When BiLaRb$_{2}$S$_{4}$ (P2/m) is calculated with PET-OMAD-S (machine-learned potential), the elastic-constant Debye temperature T$_{D}$ is 225.4 K. When Zn$_{2}$CdMg$_{2}$Te$_{5}$ (I$\bar{4}$m2) is calculated with HSE06, the elastic-constant Debye temperature T$_{D}$ is 197.5 K. When Sn$_{2}$Cd$_{2}$AsP$_{3}$ (C2) is calculated with PBEsol, the elastic-constant Debye temperature T$_{D}$ is 266.9 K. When ZnNi$_{4}$La (Cmmm) is calculated with HSE06, the elastic-constant Debye temperature T$_{D}$ is 346.4 K. When Au$_{2}$ScMg (P4/mmm) is calculated with PET-MAD-S 1.6 (machine-learned potential), the elastic-constant Debye temperature T$_{D}$ is 221.8 K. When Sc$_{2}$MgGeO$_{6}$ (R$\bar{3}$) is calculated with PBEsol, the elastic-constant Debye temperature T$_{D}$ is 651.6 K. We ran HSE06 on Si$_{4}$GeSn$_{3}$ (P2) and found that its elastic-constant Debye temperature T$_{D}$ is 359.7 K. We ran r2SCAN on Cu$_{2}$Ti (P6/mmm) and found that its elastic-constant Debye temperature T$_{D}$ is 410.2 K. When HgZn$_{2}$AsI$_{3}$ (Pm) is calculated with PET-OMAD-S (machine-learned potential), the elastic-constant Debye temperature T$_{D}$ is 128.7 K. We ran r2SCAN on lutetium(III) selenide (C2/m) and found that its elastic-constant Debye temperature T$_{D}$ is 238.9 K. We ran PBEsol on HgSnZn₂Te₄ (C2/m) and found that its elastic-constant Debye temperature T$_{D}$ is 207.1 K. When Mg$_{2}$BN$_{2}$I (C2/c) is calculated with B3LYP, the elastic-constant Debye temperature T$_{D}$ is 418.1 K.